Relaxed structures from a DFT study of interstitial H near the interface of HfO2 on In-terminated InAs(001)

They can include metastable forms and reference structures, such as a clean host or a free molecule. Learned potentials proposed many of the starting structures, and made any amorphous part.

A periodic cell (As80H5Hf84In96O190, net moment 1 μB), relaxed in HSE06:
455
Lattice="12.2171 12.2171 0 -12.2171 12.2171 0 -0.5656 0.4822 28.2393" pbc="T T T"
O 0.907 12.969 0.045
O -11.308 12.964 0.053
In -0.159 14.987 0.25
In -6.309 15.516 0.232
In 5.905 15.513 0.223
In -0.148 2.766 0.265
In -3.598 6.893 0.412
In -3.6 19.109 0.408
In -2.898 11.9 0.456
In 9.313 11.903 0.456
In -9.335 12.344 0.746
In 2.878 12.343 0.74
In 2.744 6.54 0.774
In 2.741 18.76 0.773
As -1.556 7.966 1.623
As -1.557 20.179 1.621
As 1.224 4.638 1.747
As -4.835 4.919 1.725
As 1.222 16.854 1.74
As -4.832 17.134 1.732
As -4.84 10.801 1.79
As 7.375 10.797 1.788
As -7.689 8.034 1.866
As 4.529 8.03 1.866
As -1.82 13.836 1.855
As 10.399 13.836 1.854
As -7.634 13.912 1.936
As 4.581 13.911 1.93
As 1.329 10.711 2.04
As 1.332 22.928 2.042
In -0.306 6.241 3.219
In -0.304 18.455 3.218
In 2.914 3.246 3.274
In -3.182 9.298 3.26
In 9.034 9.293 3.257
In -3.338 15.515 3.27
In 2.915 15.465 3.267
In 8.888 15.527 3.254
In -6.309 6.359 3.373
In 5.902 6.351 3.376
In -6.222 12.342 3.436
In 5.991 12.339 3.43
In -0.198 12.36 3.379
In 12.023 12.361 3.377
In -9.297 9.293 3.514
In 2.913 9.285 3.51
As 1.373 1.718 4.823
As -1.759 4.744 4.832
As 1.292 7.685 4.835
As 1.376 13.932 4.817
As -1.755 16.952 4.83
As 4.372 17.015 4.844
As 1.298 19.908 4.83
As 4.366 4.792 4.857
As -4.714 7.838 4.863
As 7.503 7.828 4.858
As -1.754 10.85 4.877
As 10.467 10.847 4.868
As -4.742 13.95 4.894
As 7.498 13.946 4.86
As -7.77 10.865 4.975
As 4.445 10.855 4.965
In -0.169 3.231 6.339
In -0.182 9.293 6.334
In -0.155 15.448 6.338
In 5.938 15.477 6.326
In -0.174 21.519 6.33
In -3.241 6.287 6.388
In 2.824 6.254 6.42
In -6.222 9.336 6.445
In 5.987 9.321 6.434
In -9.349 12.422 6.394
In -3.23 12.397 6.415
In 2.865 12.41 6.383
In 8.992 12.395 6.399
In -6.316 15.471 6.374
In -3.245 18.489 6.38
In 2.839 18.485 6.409
As -1.666 1.691 7.887
As -4.792 4.784 7.898
As -7.807 7.797 7.9
As -1.705 7.806 7.913
As 4.401 7.787 7.897
As 1.372 10.803 7.864
As -1.656 13.911 7.888
As 4.433 13.943 7.851
As -7.85 13.965 7.925
As -4.793 16.997 7.909
As 1.313 16.984 7.94
As -1.695 20.011 7.884
As 1.375 23.032 7.868
As 1.29 4.76 7.955
As 7.51 10.85 7.958
As -4.715 10.865 7.99
In -3.206 3.257 9.343
In -3.178 15.489 9.345
In -9.305 9.326 9.439
In 2.901 9.308 9.44
In -0.167 12.308 9.376
In -6.324 12.409 9.411
In 5.906 12.381 9.384
In 2.956 15.494 9.363
In -0.171 24.532 9.382
In 2.839 3.258 9.472
In -6.3 6.306 9.46
In -0.207 6.324 9.493
In 5.892 6.289 9.463
In -3.178 9.303 9.509
In -0.187 18.558 9.474
In -3.188 21.493 9.471
As 1.467 13.848 10.756
As 7.475 13.939 10.806
As -4.764 14.007 10.818
As 4.471 10.795 10.948
As -10.933 13.891 10.908
As -1.793 4.808 10.965
As 4.309 4.846 11.014
As -4.769 7.795 11.03
As 1.342 7.851 11.03
As -7.769 10.83 10.97
As -1.581 10.78 11.025
As -1.745 17.029 10.957
As 4.343 17.063 10.998
As -4.769 19.997 11.002
As 1.365 20.076 11.025
As -1.549 22.926 10.973
In 0.028 15.498 12.144
In 8.973 12.273 12.178
In -3.324 12.352 12.223
In 6.009 15.525 12.312
In -0.274 3.211 12.384
In 2.893 12.337 12.364
In -9.383 12.361 12.375
In -6.21 15.584 12.362
In -3.279 6.287 12.611
In 2.796 6.356 12.639
In 5.98 9.314 12.587
In -6.221 9.366 12.593
In -3.261 18.525 12.595
In 2.845 18.603 12.625
In -0.018 9.354 12.744
In 0.005 21.573 12.751
As -1.505 13.825 13.452
As -7.717 13.907 13.653
As 4.524 13.891 13.672
As 10.24 13.916 13.731
As 7.727 10.803 13.909
As 1.258 4.61 14.02
As -4.493 10.847 13.964
As 1.293 16.872 13.986
As 7.352 16.911 14.128
As -4.82 16.955 14.145
As -1.628 7.674 14.173
As 4.309 7.949 14.18
As -7.879 7.978 14.182
As 1.571 11.009 14.207
As -10.697 11.055 14.232
H -2.101 14.962 14.247
As -1.61 19.888 14.166
In -6.279 12.35 15.138
In 6.017 12.349 15.125
In -9.119 15.383 15.235
In 3.093 15.394 15.199
In -0.39 0.426 15.302
In -0.24 12.607 15.344
In -0.682 5.551 15.514
In 8.54 14.95 15.493
In -0.722 17.723 15.475
In -6.617 18.306 15.504
In 5.599 18.305 15.493
In -3.943 14.792 15.555
In -2.793 9.47 15.697
In -2.813 21.684 15.664
In 3.248 9.705 15.944
In -8.993 9.714 15.956
O -1.127 10.816 16.035
O -2.126 16.278 16.035
O -1.151 23.022 16.031
O -2.12 4.141 16.113
O 3.94 4.883 16.087
O 3.923 17.118 16.056
O -7.1 10.811 16.247
O 5.158 10.817 16.222
O 6.684 13.908 16.441
O -5.712 13.838 16.549
O -9.527 13.947 16.604
O 2.623 13.958 16.55
O -0.168 1.97 16.8
O -0.194 14.154 16.799
H -4 9.325 16.915
H 8.221 9.311 16.905
O -2.863 13.911 17.188
O 9.399 13.947 17.195
O 1.569 9.274 17.309
O 1.565 21.484 17.311
O -1.322 8.36 17.577
O 5.617 18.538 17.642
O -1.322 20.575 17.577
O -0.437 5.385 17.688
O 5.614 6.326 17.66
O -3.788 6.542 17.657
Hf -0.274 10.114 17.742
O -0.458 17.588 17.66
O -3.79 18.762 17.652
Hf -0.28 22.329 17.729
Hf -1.515 3.234 17.825
O -8.105 9.046 17.822
O 4.126 9.063 17.809
Hf -1.555 15.434 17.773
Hf -10.778 13.911 18.032
Hf 1.431 13.934 18.032
Hf 3.865 5.282 18.097
Hf 3.86 17.503 18.064
Hf -6.564 10.359 18.204
Hf 5.68 10.37 18.177
O -11.434 11.939 18.298
O 0.781 11.95 18.298
Hf 5.845 14.036 18.276
O 4.681 15.568 18.297
Hf -6.446 14.009 18.384
O -7.569 15.569 18.375
Hf -1.986 6.727 18.5
O 7.531 11.405 18.522
O 4.909 12.294 18.491
O 2.264 16.128 18.544
Hf -1.983 18.942 18.485
O 2.256 3.928 18.573
O -2.123 10.894 18.606
O 10.112 10.904 18.605
O -4.712 11.389 18.55
O -7.364 12.254 18.553
O 2.29 6.545 18.694
O 2.283 18.749 18.679
Hf -3.166 12.707 18.816
Hf 9.076 12.721 18.803
Hf -5.142 6.806 18.995
O -5.318 8.88 18.993
O 6.913 8.893 18.982
Hf -5.136 19.033 18.998
O -2.477 4.594 19.144
Hf 2.574 8.684 19.082
O -2.502 16.789 19.104
Hf 2.561 20.886 19.088
O 0.093 3.097 19.202
O 0.075 15.312 19.171
O -4.69 14.232 19.304
O 7.553 14.251 19.274
Hf 0.757 5.175 19.441
Hf 0.749 17.372 19.42
O -2.208 14.332 19.638
O 10.024 14.346 19.649
O 0.457 9.621 19.674
Hf -3.595 9.957 19.728
Hf 8.636 9.968 19.719
O -9.651 13.501 19.692
O 2.598 13.517 19.661
O 0.446 21.831 19.669
O -9.334 10.567 19.802
O 2.893 10.597 19.758
O -3.208 7.782 19.863
O -3.2 20.001 19.859
O -0.476 6.868 19.976
O 4.342 17.332 20.039
O -0.474 19.069 19.962
O -4.987 5.078 20.081
O 4.33 5.122 20.077
O -4.989 17.3 20.084
O -7.895 7.91 20.198
O 4.324 7.927 20.191
O 5.334 10.464 20.238
Hf 3.467 15.437 20.223
O -6.89 10.44 20.272
Hf -8.797 15.442 20.269
Hf -3.762 15.721 20.313
Hf 8.464 15.726 20.324
Hf -11.017 11.504 20.393
Hf 1.211 11.503 20.396
O 5.044 14.114 20.42
Hf -8.009 12.095 20.512
Hf 4.229 12.133 20.454
O -7.225 14.092 20.477
O -0.496 12.524 20.585
O 11.716 12.532 20.585
O -3.225 11.838 20.747
O 8.998 11.85 20.732
O 2.115 4.932 20.999
O 2.119 17.122 20.972
Hf -0.688 2.384 21.107
O 1.824 7.87 21.102
Hf -0.704 14.596 21.091
O 1.817 20.067 21.097
O -2.007 9.533 21.24
O -2.01 21.757 21.236
Hf -0.072 8.427 21.27
Hf -0.077 20.636 21.258
O -0.303 4.539 21.401
Hf 3.447 6.528 21.423
O -0.311 16.75 21.38
Hf 3.443 18.721 21.41
O -5.344 7.302 21.476
Hf -6.616 8.891 21.517
Hf 5.603 8.918 21.501
O -5.35 19.535 21.463
O -4.556 9.759 21.705
O 7.661 9.773 21.692
O 1.233 2.542 21.82
O -9.613 12.175 21.845
O 2.633 12.183 21.813
O 1.202 14.737 21.825
O -6.429 12.345 21.929
O 5.789 12.353 21.908
O -2.501 3.241 21.991
O -3.347 5.855 22.047
Hf -3.352 7.957 22.016
O -5.275 15.513 22.03
O -2.513 15.467 21.975
O 6.961 15.51 22.027
O -3.355 18.084 22.049
Hf -3.357 20.182 22.009
Hf -1.657 11.512 22.089
Hf 10.56 11.517 22.086
O 0.383 10.451 22.168
O 0.374 22.663 22.165
Hf -5.324 5.308 22.334
O 3.712 15.126 22.262
O -8.504 15.157 22.31
Hf -5.329 17.529 22.327
O 4.988 17.833 22.507
O -7.226 17.865 22.525
Hf -6.729 14.184 22.616
Hf 5.495 14.183 22.595
O -1.373 19.673 22.647
O -1.039 1.176 22.712
O -1.37 7.453 22.655
O -1.072 13.395 22.697
Hf -1.667 5.101 22.816
O -8.009 8.05 22.791
O 4.207 8.083 22.779
Hf -1.674 17.316 22.804
Hf 1.406 4.48 22.891
Hf 1.397 16.68 22.866
O -6.644 10.097 23.244
O 5.582 10.11 23.239
Hf -5.081 11.407 23.175
Hf 7.14 11.419 23.168
Hf -9.914 13.686 23.234
Hf 2.308 13.677 23.217
O 2.718 5.899 23.317
O 2.713 18.095 23.297
O -3.197 12.247 23.425
O 9.023 12.265 23.405
O 0.071 5.641 23.837
O 0.068 17.846 23.817
O -3.621 8.066 23.977
Hf -2.395 14.16 23.992
Hf 9.831 14.165 23.987
O -3.622 20.289 23.972
O -1.141 3.523 24.135
O -1.382 10.628 24.056
O -8.15 13.274 24.094
O -5.526 13.285 24.096
O 4.074 13.281 24.085
O 6.691 13.289 24.085
O -1.15 15.735 24.123
O -1.386 22.853 24.055
O 1.853 3.17 24.33
O -5.359 5.35 24.343
O 1.003 12.646 24.345
O 1.867 15.385 24.309
O -5.356 17.565 24.343
Hf 4.51 6.161 24.433
Hf 0.714 10.6 24.383
O -11.207 12.646 24.365
Hf 4.506 18.374 24.416
Hf 0.709 22.818 24.38
Hf -7.968 9.255 24.57
Hf 4.255 9.264 24.561
O -2.395 5.749 24.684
O 0.374 8.595 24.709
O -9.486 10.582 24.72
O 2.738 10.594 24.712
O -2.396 17.964 24.676
O 0.369 20.814 24.707
Hf -1.634 7.836 24.807
Hf -1.638 20.053 24.8
O -3.842 15.242 24.899
O 8.381 15.243 24.898
O -4.478 10.537 24.977
O 7.75 10.547 24.968
O -6.472 7.819 25.069
O 5.75 7.826 25.062
O 3.181 7.662 25.27
O 3.173 19.866 25.264
O -8.096 16.765 25.41
O 4.121 16.764 25.397
O -1.585 13.164 25.527
O 10.632 13.167 25.53
Hf -0.644 4.819 25.722
Hf -4.749 8.579 25.726
Hf 7.473 8.589 25.722
Hf -2.619 11.204 25.663
Hf 9.605 11.208 25.67
Hf -0.643 17.033 25.707
Hf -3.965 4.877 25.887
Hf -3.969 17.096 25.88
O -2.532 9.135 26.042
Hf -8.319 12.25 26.003
Hf 3.903 12.256 25.994
Hf -5.218 14.041 25.962
Hf 7.001 14.042 25.954
O -2.531 21.353 26.04
Hf 1.338 7.38 26.113
O -7.195 10.43 26.07
O 5.031 10.438 26.063
Hf 1.333 19.597 26.111
O 1.364 5.349 26.191
O -0.692 6.828 26.249
O 1.363 17.565 26.177
O -0.694 19.041 26.239
Hf 2.536 3.682 26.294
O 0.235 11.121 26.331
Hf -11.877 13.227 26.305
Hf 0.343 13.228 26.296
Hf 2.536 15.898 26.277
O 0.219 23.335 26.331
O -9.794 13.672 26.489
O 2.422 13.67 26.474
O 0.256 3.134 26.586
O -4.132 6.759 26.625
O 0.258 15.35 26.57
O -4.133 18.979 26.62
O -3.995 12.713 26.662
O 8.221 12.714 26.66
O -6.939 13.46 26.678
O 5.28 13.467 26.674
O -2.193 4.355 26.967
O -5.319 15.86 26.976
O 6.9 15.857 26.974
O -2.188 16.568 26.961
H 2.88 6.718 27.425
H 2.875 18.932 27.425
O -5.298 8.903 27.667
O 6.92 8.905 27.663
O -2.122 11.178 27.675
O 10.09 11.177 27.682
O 0.997 8.455 27.759
O 0.992 20.67 27.76
O -8.709 11.506 27.871
O 3.51 11.51 27.864
O -8.819 16.284 27.98
O 3.397 16.278 27.965
In -0.39 10.039 28.195
In -7.031 10.119 28.225
In 5.184 10.122 28.219
In -0.392 22.254 28.199

A periodic cell (As80H5Hf84In96O190, charge -1), relaxed in HSE06:
455
Lattice="12.2171 12.2171 0 -12.2171 12.2171 0 -0.5656 0.4822 28.2393" pbc="T T T"
O 0.895 12.966 0.038
O -11.314 12.964 0.057
In -0.172 14.987 0.243
In -6.311 15.513 0.232
In 5.902 15.51 0.223
In -0.158 2.769 0.265
In -3.601 6.893 0.411
In -3.605 19.108 0.407
In -2.903 11.897 0.463
In 9.309 11.901 0.456
In -9.338 12.345 0.744
In 2.871 12.347 0.728
In 2.743 6.535 0.774
In 2.735 18.755 0.775
As -1.557 7.961 1.624
As -1.56 20.175 1.621
As 1.224 4.633 1.748
As -4.837 4.915 1.725
As 1.215 16.848 1.739
As -4.832 17.13 1.733
As -4.843 10.793 1.795
As 7.372 10.791 1.786
As -7.691 8.027 1.866
As 4.529 8.026 1.866
As -1.822 13.833 1.86
As 10.396 13.83 1.858
As -7.633 13.906 1.938
As 4.575 13.906 1.928
As 1.331 10.712 2.037
As 1.333 22.925 2.04
In -0.306 6.235 3.22
In -0.31 18.449 3.22
In 2.915 3.24 3.276
In -3.183 9.289 3.264
In 9.031 9.287 3.258
In -3.342 15.509 3.276
In 2.907 15.457 3.268
In 8.881 15.517 3.259
In 5.902 6.345 3.379
In -6.313 6.35 3.375
In -6.223 12.336 3.442
In 5.985 12.331 3.427
In -0.199 12.354 3.382
In 12.024 12.355 3.38
In 2.911 9.281 3.509
In 2.917 21.503 3.515
As 1.378 1.707 4.826
As -1.756 4.729 4.827
As 1.295 7.679 4.835
As 1.372 13.925 4.823
As -1.757 16.945 4.834
As 4.365 17.005 4.846
As 1.294 19.9 4.831
As 4.37 4.782 4.86
As -4.715 7.826 4.864
As 7.504 7.819 4.862
As -1.754 10.841 4.879
As 10.464 10.841 4.868
As -4.741 13.94 4.9
As 7.484 13.937 4.865
As 4.444 10.848 4.966
As -7.77 10.855 4.977
In -0.163 3.221 6.342
In -0.18 9.284 6.339
In -0.165 15.436 6.349
In 5.917 15.459 6.339
In -0.179 21.51 6.333
In 2.829 6.247 6.421
In -3.24 6.267 6.382
In -6.223 9.325 6.448
In 5.987 9.313 6.437
In -9.341 12.414 6.404
In -3.227 12.385 6.425
In 2.864 12.401 6.387
In 8.987 12.389 6.399
In -6.314 15.461 6.385
In -3.247 18.477 6.391
In 2.831 18.472 6.413
As -1.666 1.682 7.883
As -1.698 7.778 7.901
As 4.407 7.774 7.9
As 1.376 10.794 7.866
As -7.835 13.945 7.937
As -1.659 13.899 7.902
As 4.403 13.94 7.878
As -4.79 16.981 7.919
As 1.304 16.975 7.946
As 7.425 16.979 7.888
As -1.697 20.003 7.891
As 4.406 20 7.897
As 1.374 23.023 7.866
As 1.303 4.744 7.955
As -4.712 10.847 7.991
As 7.505 10.846 7.96
In -3.204 3.246 9.345
In -9.305 9.317 9.439
In 2.904 9.295 9.442
In -0.163 12.294 9.389
In -6.297 12.399 9.438
In 5.898 12.376 9.39
In -3.195 15.462 9.377
In 2.903 15.471 9.409
In 5.91 18.493 9.448
In -0.168 24.527 9.38
In 2.86 3.249 9.48
In -0.195 6.308 9.492
In 5.895 6.274 9.473
In -3.177 9.269 9.499
In -0.197 18.54 9.488
In -3.188 21.492 9.474
As 1.393 13.862 10.824
As 7.472 13.934 10.808
As -10.925 13.881 10.903
As -4.715 13.94 10.865
As -1.783 4.792 10.963
As 4.346 4.809 11.029
As -4.769 7.753 11.007
As 1.365 7.819 11.031
As -1.55 10.712 10.993
As -7.767 10.811 10.966
As 4.46 10.794 10.953
As -1.76 17.025 10.966
As 4.332 17.051 10.995
As -4.774 20.006 11
As 1.361 20.069 11.022
As -1.547 22.926 10.973
In 8.973 12.27 12.181
In -3.188 12.31 12.271
In -0.11 15.441 12.268
In 6.003 15.52 12.314
In -0.257 3.204 12.386
In 2.868 12.332 12.365
In -9.37 12.357 12.373
In -6.167 15.534 12.392
In -3.265 6.278 12.609
In 2.821 6.323 12.637
In -6.231 9.309 12.569
In 5.972 9.312 12.592
In -3.278 18.526 12.592
In 2.836 18.592 12.623
In 0.003 9.328 12.739
In 0.008 21.57 12.752
As -1.703 13.944 13.628
As -7.702 13.869 13.655
As 4.513 13.885 13.667
As 10.246 13.914 13.729
As -4.501 10.764 13.897
As 7.725 10.801 13.91
As 1.276 4.591 14.029
As 1.296 16.863 13.979
As 7.353 16.908 14.124
As -4.805 16.984 14.138
As -1.617 7.659 14.174
As 4.32 7.928 14.188
As -7.893 7.968 14.181
As 1.565 11.001 14.21
As -10.692 11.054 14.229
As -1.612 19.896 14.156
H -4.631 13.74 14.357
In 6.011 12.349 15.119
In -6.137 12.402 15.136
In -9.081 15.358 15.226
In 3.092 15.394 15.203
In -0.382 0.427 15.303
In -0.297 12.615 15.275
In -3.572 14.87 15.282
In -0.672 5.542 15.511
In 8.542 14.949 15.488
In -0.675 17.758 15.476
In -6.599 18.287 15.513
In 5.599 18.306 15.49
In -2.831 9.5 15.619
In -2.805 21.685 15.666
In 3.247 9.7 15.937
In -8.956 9.755 15.95
O -1.131 10.8 16.007
O -1.149 23.027 16.035
O -2.117 4.137 16.11
O 3.958 4.864 16.092
O -2.09 16.336 16.05
O 3.931 17.115 16.059
O -7.049 10.825 16.233
O 5.16 10.815 16.22
O 6.679 13.907 16.437
O -5.754 13.799 16.614
O -9.538 13.948 16.606
O 2.64 13.958 16.558
O -0.175 1.966 16.807
O -0.2 14.147 16.81
H -3.924 9.303 16.937
H 8.228 9.319 16.907
O 9.391 13.95 17.197
O -2.888 13.978 17.151
O 1.573 9.275 17.303
O 1.575 21.502 17.31
O -1.291 8.351 17.603
O 5.619 18.547 17.64
O -1.316 20.577 17.577
O -0.44 5.379 17.689
O 5.617 6.318 17.668
O -3.786 6.542 17.657
Hf -0.285 10.116 17.719
O -0.443 17.603 17.666
O -3.789 18.769 17.657
Hf -0.272 22.332 17.73
Hf -1.52 3.236 17.826
O -8.103 9.067 17.82
O 4.128 9.061 17.805
Hf -1.542 15.446 17.78
Hf -10.78 13.921 18.035
Hf 1.425 13.92 18.02
Hf 3.869 5.268 18.102
Hf 3.865 17.509 18.065
Hf -6.556 10.384 18.186
Hf 5.678 10.369 18.174
O -11.435 11.943 18.302
O 0.793 11.942 18.298
Hf 5.842 14.036 18.27
O 4.685 15.573 18.302
Hf -6.447 14.004 18.382
O -7.588 15.566 18.41
Hf -1.983 6.732 18.5
O -4.711 11.398 18.532
O 7.529 11.406 18.523
O 4.907 12.294 18.489
O 2.27 16.141 18.543
Hf -1.98 18.945 18.486
O 2.247 3.924 18.579
O -2.118 10.921 18.575
O 10.11 10.907 18.608
O -7.384 12.249 18.575
O 2.29 6.54 18.693
O 2.29 18.758 18.681
Hf -3.185 12.743 18.756
Hf 9.074 12.722 18.802
Hf -5.138 6.822 18.991
O -5.31 8.892 18.981
O 6.914 8.894 18.98
Hf -5.136 19.034 19.001
O -2.482 4.591 19.145
Hf 2.57 8.683 19.071
O -2.491 16.8 19.118
Hf 2.567 20.896 19.082
O 0.084 3.1 19.207
O 0.086 15.32 19.177
O -4.691 14.219 19.334
O 7.547 14.253 19.272
Hf 0.755 5.176 19.44
Hf 0.756 17.381 19.42
O -2.199 14.333 19.615
O 0.458 9.623 19.665
Hf -3.581 9.981 19.704
Hf 8.635 9.971 19.718
O -9.673 13.49 19.705
O 2.596 13.52 19.66
O 10.019 14.345 19.654
O 0.444 21.841 19.671
O -9.335 10.559 19.829
O 2.9 10.593 19.758
O -3.206 7.788 19.861
O -3.198 20.006 19.863
O -0.477 6.861 19.984
O 4.344 17.336 20.041
O -0.473 19.077 19.966
O -4.985 5.088 20.084
O 4.323 5.125 20.089
O -4.988 17.299 20.089
O -7.889 7.912 20.195
O 4.326 7.928 20.19
O 5.338 10.467 20.239
Hf 3.464 15.439 20.217
O -6.88 10.442 20.277
Hf -8.805 15.44 20.282
Hf -3.762 15.719 20.308
Hf 8.458 15.728 20.322
Hf -11.012 11.523 20.388
Hf 1.213 11.5 20.381
O 5.041 14.115 20.42
Hf -8.004 12.088 20.527
Hf 4.229 12.134 20.451
O -7.25 14.087 20.516
O -0.483 12.534 20.584
O 11.708 12.533 20.59
O -3.21 11.85 20.708
O 8.992 11.852 20.737
O 2.107 4.939 21.004
O 2.122 17.126 20.974
Hf -0.694 2.389 21.109
O 1.823 7.875 21.096
Hf -0.7 14.599 21.082
O 1.818 20.07 21.099
O -2.002 9.543 21.224
O -2.012 21.762 21.241
Hf -0.073 8.433 21.258
Hf -0.073 20.644 21.256
O -0.307 4.536 21.409
Hf 3.442 6.533 21.422
O -0.309 16.755 21.384
Hf 3.445 18.728 21.407
O -5.339 7.313 21.473
Hf -6.612 8.899 21.515
Hf 5.6 8.919 21.499
O -5.349 19.538 21.46
O -4.548 9.774 21.704
O 7.66 9.775 21.696
O 1.232 2.545 21.823
O 2.634 12.183 21.81
O 1.203 14.743 21.824
O -9.616 12.181 21.859
O -6.429 12.344 21.945
O 5.79 12.356 21.906
O -2.507 3.246 21.993
Hf -3.35 7.974 22.006
O -5.279 15.517 22.038
O -2.513 15.465 21.968
O 6.956 15.516 22.026
Hf -3.357 20.185 22.009
O -3.346 5.868 22.05
Hf -1.663 11.523 22.066
Hf 10.56 11.519 22.086
O -3.357 18.088 22.056
O 0.382 10.453 22.164
O 0.373 22.671 22.17
Hf -5.321 5.317 22.326
O 3.711 15.129 22.262
O -8.513 15.179 22.334
Hf -5.331 17.531 22.325
O 4.991 17.845 22.507
O -7.225 17.88 22.53
Hf -6.738 14.19 22.623
Hf 5.494 14.188 22.59
O -1.373 19.677 22.649
O -1.041 1.181 22.717
O -1.37 7.466 22.654
O -1.067 13.401 22.693
Hf -1.671 5.106 22.816
O -8.012 8.059 22.79
O 4.198 8.093 22.778
Hf -1.672 17.319 22.802
Hf 1.404 4.482 22.894
Hf 1.399 16.682 22.865
O 5.58 10.115 23.239
Hf -5.08 11.41 23.177
Hf 7.139 11.42 23.162
Hf -9.917 13.692 23.239
Hf 2.307 13.677 23.209
O 2.715 5.903 23.32
O -6.637 10.093 23.252
O 2.716 18.098 23.298
O -3.202 12.259 23.396
O 9.023 12.265 23.412
O 0.067 5.645 23.838
O 0.069 17.848 23.819
O -3.621 8.074 23.975
O -1.391 10.634 24.047
Hf -2.401 14.162 23.977
Hf 9.828 14.168 23.989
O -3.623 20.291 23.974
O -1.147 3.528 24.139
O -8.154 13.28 24.103
O -5.527 13.288 24.105
O 4.07 13.282 24.085
O 6.689 13.293 24.083
O -1.157 15.739 24.122
O -1.386 22.854 24.058
O 1.839 3.173 24.34
O -5.358 5.352 24.341
O 1.004 12.649 24.345
O 1.867 15.384 24.309
O -5.354 17.564 24.345
Hf 4.504 6.164 24.436
Hf 0.704 10.603 24.368
O -11.209 12.65 24.371
Hf 4.506 18.376 24.415
Hf 0.71 22.821 24.377
Hf -7.968 9.256 24.569
Hf 4.249 9.268 24.557
O -2.398 5.753 24.686
O 0.372 8.601 24.71
O -9.486 10.584 24.722
O 2.73 10.594 24.712
O -2.396 17.967 24.678
O 0.369 20.817 24.711
Hf -1.636 7.84 24.802
Hf -1.638 20.056 24.8
O -3.84 15.242 24.904
O 8.378 15.245 24.9
O -4.469 10.546 24.983
O 7.747 10.548 24.967
O -6.472 7.821 25.071
O 5.747 7.829 25.06
O 3.179 7.666 25.273
O 3.173 19.868 25.267
O -8.101 16.768 25.415
O 4.12 16.766 25.397
O -1.592 13.167 25.518
O 10.629 13.17 25.534
Hf -0.646 4.822 25.723
Hf -4.747 8.585 25.722
Hf 7.47 8.59 25.719
Hf -2.61 11.205 25.669
Hf 9.601 11.209 25.666
Hf -0.644 17.034 25.705
Hf -3.971 4.881 25.883
Hf -3.972 17.098 25.877
O -2.528 9.136 26.044
Hf -8.318 12.253 26.006
Hf 3.898 12.257 25.99
Hf -5.216 14.041 25.966
Hf 6.996 14.044 25.952
O -2.534 21.354 26.041
Hf 1.334 7.385 26.113
O -7.194 10.433 26.07
O 5.027 10.441 26.061
Hf 1.332 19.598 26.111
O 1.361 5.352 26.195
O -0.694 6.832 26.248
O 1.362 17.566 26.178
O -0.695 19.043 26.239
Hf 2.532 3.684 26.298
O 0.212 11.123 26.322
Hf -11.881 13.229 26.308
Hf 0.335 13.23 26.288
Hf 2.533 15.898 26.275
O 0.22 23.338 26.334
O -9.796 13.673 26.499
O 2.417 13.669 26.481
O 0.252 3.137 26.591
O -4.136 6.762 26.623
O 0.255 15.35 26.567
O -4.136 18.98 26.62
O -3.992 12.714 26.669
O 8.216 12.716 26.661
O -6.938 13.461 26.686
O 5.275 13.468 26.672
O -2.196 4.358 26.97
O -5.321 15.863 26.976
O 6.894 15.859 26.972
O -2.186 16.569 26.965
H 2.879 6.721 27.424
H 2.872 18.931 27.427
O -5.297 8.905 27.666
O 6.915 8.904 27.661
O -2.127 11.176 27.683
O 10.086 11.177 27.68
O 0.996 8.456 27.762
O 0.99 20.669 27.762
O -8.709 11.504 27.874
O 3.505 11.508 27.86
O -8.822 16.286 27.985
O 3.394 16.277 27.965
In -0.391 10.039 28.194
In -7.032 10.118 28.225
In 5.179 10.122 28.216
In -0.394 22.256 28.196
